Task: estimate the Stillinger-Weber (force field) result for CdHgSe2 (P-4m2).
Answer: mixing energy relative to CdSe and HgSe in the F4̄3m structure 0.091 meV/atom

Q: What does HSE06 give for Ca₃MnCuO₅ (Imm2)?
A: The total magnetic moment per atom is 0.40 μ_B/atom.

Task: estimate the HSE06 result for CsRb₂Ir₃S₆ (Cm) (biaxial ε∥ = -1%, (001) plane) (remark: without LO-TO splitting).
Answer: highest-frequency Γ mode without LO–TO splitting 379 cm-1

Q: What does LDA give for RbLi₂OCl (P4/mmm)?
A: The volume per atom is 18.4 Å3/atom.

Task: estimate the HSE06 result for HfTi₃Si₂C₆ (P3m1).
Answer: formation energy -0.19 eV atom⁻¹

Q: What does MACE-MPA-0 (machine-learned potential) give for MgCd₂Hg₂Te₅ (Imm2) (remark: without LO-TO splitting)?
A: The highest-frequency Γ mode without LO–TO splitting is 234 cm-1.

Q: What does LDA+SOC give for Mg₆TaNbN₆ (Amm2)?
A: The frequency of the highest optical mode at Γ in the computed cell is 855.4 cm-1 and the mixing energy relative to Mg₃TaN₃ and Mg₃NbN₃ in the Cmcm structure is 0.057 meV/atom.

Task: estimate the HISS result for CuPdAg₄ (C2/m).
Answer: lowest zone-centre optic mode frequency (negative when imaginary) 72.04 cm-1

Task: estimate the HSE06 result for Ga₃B₂NP₄ (R3m).
Answer: calculated VBM–CBM gap 0.38 eV

Q: What does HSE06 give for GaAl2P2N (Imm2)?
A: The calculated VBM–CBM gap is 1.64 eV.

Task: estimate the PET-OMat-S+D3(BJ) (machine-learned potential) result for InGa₂PAs₂ (I4̄m2).
Answer: volume per atom 23.7 Å3/atom

Q: What does LDA give for anti-CdCl2-type diyttrium carbide (biaxial ε∥ = -0.8%, (0001) plane)?
A: The lowest zone-centre optic mode frequency (negative when imaginary) is 139.6 cm-1.

Q: What does optPBE-vdW give for RbCdInBr₆ (P312)?
A: The formation energy is -1.33 eV atom⁻¹.

Q: What does HISS give for Ga₃SbNAs₃ (Pmm2)?
A: The volume per atom is 21.1 Å3/atom.

Task: estimate the PBEsol result for corundum-type vanadium(III) oxide.
Answer: total magnetic moment per atom 0.44 μ_B/atom

Task: estimate the HSE06 result for K3Cd2Cl7 (I4/mmm) (on the lattice of Rb3Cd2Cl7).
Answer: calculated VBM–CBM gap 3.82 eV

Q: What does G0W0+BSE give for AgZnSO₄F (C2/c)?
A: The binding energy of the lowest zero-momentum exciton is 1.321 eV and the real part of the complex refractive index at 589 nm with excitonic effects is 1.695.

Q: What does HSE06 give for Sr4AsSe2I (P2/m)?
A: The mean bond length at the Sr site for 6-fold coordination is 3.213 Å.

Q: What does HSE06 give for Ba₄Mg₂BiAsSb₂ (Pm)?
A: The formation energy is -1.05 eV atom⁻¹.

Q: What does PBEsol give for Ag₂CdSiSeTe₃ (Cm)?
A: The volume per atom is 29.0 Å3/atom.

Task: estimate the r²SCAN result for Si₂GeSn (R3m) (biaxial ε∥ = +0.8%, (0001) plane).
Answer: volume per atom 24.4 Å3/atom

Q: What does r2SCAN-L give for TaRu₂Ag (I4̄m2)?
A: The volume per atom is 15.5 Å3/atom.

Q: What does r2SCAN+D3(BJ) give for rhombohedral barium bismuthate (R3̄) (+0.8% axial strain in the [0001] direction)?
A: The calculated lowest direct band-gap energy E_dir is 1.324 eV.

Task: estimate the HSE06 result for BaGa₂S₂Se₂ (Cccm) (keeping the BaAl₂S₂Se₂ lattice).
Answer: calculated lowest direct band-gap energy E_dir 3.316 eV